Calculated properties

| formula | space group | system | theory | remark | result | experimental value |
|---|---|---|---|---|---|---|
| BaTe2 | I4/mcm | +2% biaxial strain in the (001) plane | PBE | - | hole effective mass m_h* harmonically averaged over directions 0.404 m0; strain energy per atom 5.556 meV/atom; average in-plane stress (tensile positive) 1.101 GPa | - |
| HfSi3C4 | P3m1 | at 5 GPa | PBE | - | hole effective mass m_h* harmonically averaged over directions 2.337 m0 | - |
| arsenopyrite (FeAsS) | - | ε_biax = -3% in the (100) plane | LDA | doubtful | hole effective mass m_h* harmonically averaged over directions 0.867 m0; strain energy per atom 38.29 meV/atom; average in-plane stress (tensile positive) -15.70 GPa | - |
| KBiO2 | P4mm | - | vdW-DF-cx | doubtful | hole effective mass m_h* harmonically averaged over directions 1.408 m0 | - |
| Hf3Zr2O10 | R-3m | +4.5% biaxial strain in the (10-10) plane, other dimensions held | PBEsol | - | hole effective mass m_h* harmonically averaged over directions 0.714 m0; strain energy per atom 70.86 meV/atom; average in-plane stress (tensile positive) 21.76 GPa | - |
| ZrTi3O8 | P-4m2 | - | r²SCAN | doubtful | hole effective mass m_h* harmonically averaged over directions 1.869 m0 | - |
| ordered Sn0.5Ge0.5Se | - | sheet, ε_biax = +4.8% in plane | PW91 | - | hole effective mass m_h* harmonically averaged over directions 0.608 m0; strain energy per atom 26.16 meV/atom; average in-plane stress σ_2D (+ tensile, − compressive) 1.641 N/m | - |
| alpha-quartz SiO2 | P3121 | +1.5% biaxial strain in the (0001) plane, other dimensions held | PBE+D3(BJ) | doubtful | hole effective mass m_h* harmonically averaged over directions 3.026 m0 | - |
| In2YAlN4 | Cm | - | revPBE | - | hole effective mass m_h* harmonically averaged over directions 1.458 m0 | - |
| HfGeSiO6 | P2 | - | SCAN | doubtful | hole effective mass m_h* harmonically averaged over directions 2.585 m0 | - |
| GaB2N2P | Cm | - | PW91 | doubtful | hole effective mass m_h* harmonically averaged over directions 0.495 m0 | - |
| wurtzite BN | - | -3% axial strain in the [0001] direction | non-SCC DFTB (tight binding) | - | hole effective mass m_h* harmonically averaged over directions 0.792 m0; strain energy per atom 14.42 meV/atom; axial stress under uniaxial loading (tensile positive) -25.66 GPa | - |
| wurtzite ZnSe | P63mc | - | PBE | - | hole effective mass m_h* harmonically averaged over directions 0.255 m0 | ZnSe (zincblende, F-43m): hole mass = 0.6 m_e (300 K) |
| ordered Sr0.5Ca0.5O | R-3m | - | r²SCAN | - | hole effective mass m_h* harmonically averaged over directions 0.888 m0 | - |
| ordered Cd0.25Zn0.75O | Cm | - | PW91 | - | hole effective mass m_h* harmonically averaged over directions 0.298 m0 | - |
| AgThCuS3 | Cmcm | constrained to the KThCuS3 lattice | r²SCAN+D4+SOC | doubtful | hole effective mass m_h* harmonically averaged over directions 1.038 m0 | - |
| Li2W2O7 | P-1 | +2% biaxial (001) strain at constant perpendicular cell length | optB88-vdW | doubtful | hole effective mass m_h* harmonically averaged over directions 5.158 m0 | - |
| ordered W0.25Mo0.75S2 | Pmm2 | - | r²SCAN+rVV10 | - | hole effective mass m_h* harmonically averaged over directions 0.722 m0 | - |
| Ga3Al3P2As4 | P3m1 | [1-100], [0001] shear strain component = +2.25% | PBEsol | - | hole effective mass m_h* harmonically averaged over directions 0.194 m0; strain energy per atom 1.187 meV/atom; τ_shear 0.770 GPa | - |
| Ca2YInSe5 | Cmc21 | - | LDA | - | hole effective mass m_h* harmonically averaged over directions 0.696 m0 | - |
| ordered TlCl0.5Br0.5 | P4mm | - | AM05 | doubtful | hole effective mass m_h* harmonically averaged over directions 0.452 m0 | - |
| ordered Li3P0.5As0.5 | P-6m2 | - | PBE | - | hole effective mass m_h* harmonically averaged over directions 0.519 m0 | - |
| BiGaO3 | R3c | ε_biax = -2.25% in the (0001) plane | WC | - | hole effective mass m_h* harmonically averaged over directions 1.570 m0 | - |
| SrMn2O4 | Fddd | constrained to the CaMn2O4 lattice | PBE | - | hole effective mass m_h* harmonically averaged over directions 1.823 m0; highest spin moment of any atom 3.444 μB | - |
| ordered SrHf0.5Ti0.5O3 | P4/m | ε_biax = +0.75% in the (001) plane | PBE | - | hole effective mass m_h* harmonically averaged over directions 1.284 m0; strain energy per atom 1.175 meV/atom; average in-plane stress (tensile positive) 2.152 GPa | - |
| CdZn5S3Se3 | P3m1 | - | PBE | - | hole effective mass m_h* harmonically averaged over directions 0.322 m0 | - |
| TiSiO4 | C2 | - | PBEsol | doubtful | hole effective mass m_h* harmonically averaged over directions 1.520 m0 | - |
| HfSnSi2O8 | I-4m2 | - | r²SCAN | - | hole effective mass m_h* harmonically averaged over directions 2.332 m0 | - |
| MgSn5O6 | Pm | at 7.5 GPa | TPSS | - | hole effective mass m_h* harmonically averaged over directions 0.770 m0 | - |
| cinnabar (HgS) | P3221 | ε_biax = -2% in the (0001) plane | LDA | - | hole effective mass m_h* harmonically averaged over directions 0.569 m0; strain energy per atom 3.645 meV/atom; average in-plane stress (tensile positive) -1.235 GPa | - |
| HfNb2GeO8 | Cm | - | LDA | doubtful | hole effective mass m_h* harmonically averaged over directions 2.824 m0 | - |
| zincblende CdSe | - | - | WC | - | hole effective mass m_h* harmonically averaged over directions 0.116 m0 | CdSe (P63mc): hole mass = 0.6 m_e |